DFT results

compound	symmetry	case	functional	result
Zr4LaSe8	#166	Br_Se center (3-fold site), on 1 of 16 sublattice sites	PBEsol	energy of substitution -0.10 eV
Ca3Pd	Pnma	-	PBEsol	atomic volume 30.0 Å^3/atom